Computed values

| Crystal | Symmetry | Case | Functional | Theoretical bandgap [eV] | measured |
|---|---|---|---|---|---|
| ZnSnSb2 | I-42d | -1% biaxial strain in the (110) plane | HSE06 | 0.5 | unstrained ZnSnSb2 (chalcopyrite, I-42d): band gap = 0.4 eV |
| Li2Al2SeS3 | Fmm2, #42 | P1 order with 67% unlike pairs | SOGGA11-X | 5.7 | - |
| Bi4STe5 | Cm, #8 | +0.75% shear strain between [010] and [001] | r2SCAN-L | 0.7 | - |
| KNaTa2O6 | Amm2, #38 | - | HSE06@PBE | 4.0 | - |